DFT results

ωB97M-V//ωB97X-D3(BJ) predicts that the gas-phase dissociation AlCl(OSiMe3) → Al(OSiMe3) + Cl (remark: not checked against measurements) has a bond dissociation energy at 0 K of 2.83 eV.
B2GP-PLYP-D3(BJ)//ωB97X-D3(BJ) gives the unimolecular gas-phase decomposition of Ge(NCO)4 to Ge(NCO)3 + NCO (remark: not checked against measurements) a bond dissociation energy at 0 K of 4.26 eV.
CCSD(T)//ωB97X-D3(BJ) gives the gas-phase dissociation InMe(NCO) → InMe + NCO (remark: not checked against measurements) a bond dissociation energy at 0 K of 2.57 eV.
ωB97M-V//ωB97X-D3(BJ) gives the unimolecular gas-phase decomposition of TaCl3(OH) to TaCl3 + OH (remark: not checked against measurements; a ground state's spin is unsure; spin-contaminated) a bond dissociation energy at 0 K of 4.81 eV.